Computed values

Within r²SCAN, zinc-blende SnC in F-43m (+0.8% uniaxial strain along [110]) is found to have a calculated band gap of 0.98 eV. Within r²SCAN, Li2NbSe2 in P-4m2 (ε_biax = +2.4% in the (001) plane) is found to have a calculated band gap of 0.00 eV. Within PBEsol+D3, kyanite (Al2SiO5) (at 3 GPa) is found to have a calculated band gap of 5.79 eV. In experiments on Al2SiO5 (kyanite, P-1) at ambient pressure, the band gap is 9.4 eV (300 K, normal-incidence specular reflectance). Within PBEsol, Zn3AlPAs2 in P-6m2 is found to have a calculated band gap of 0.00 eV. Within r²SCAN, PbSnSSe in P4/mmm is found to have a calculated band gap of 0.00 eV. PbSi5C4Ge2 in R3 was studied in HSE06@PBE, where its calculated band gap equals 0.75 eV. Within revPBE, Sr2AlTaO6 in P4/mmm is found to have a calculated band gap of 1.18 eV. Within PBEsol, TiSi2N4 in Cc is found to have a calculated band gap of 1.74 eV.